* Ti₀.₇₅Ir₀.₂₅O₂ in P4₂/mnm, random alloy: r2SCAN (remark: Its Ir was calculated without spin, though such an ion may have a moment. In our three tests the state with spin was the lower, so these values may be a wrong state's) mean nearest neighbour distances (Ir–O) 1.99 Å, mean nearest neighbour distances (Ti–O) 1.96 Å
* LaAl₀.₈₇₅Cu₀.₁₂₅O₃ in R3̄c, random alloy: r2SCAN mean nearest neighbour distances (Cu–O) 1.95 Å, mean nearest neighbour distances (Al–O) 1.90 Å
* V₀.₁₂₅Mg₀.₈₇₅S in Fm3̄m, random alloy: r2SCAN mean nearest neighbour distances (Mg–S) 2.60 Å, mean nearest neighbour distances (V–S) 2.57 Å
* Ir₀.₅Pd₀.₅F₄ in Fdd2, random alloy: r2SCAN mean nearest neighbour distances (Pd–F) 1.96 Å, mean nearest neighbour distances (Ir–F) 1.94 Å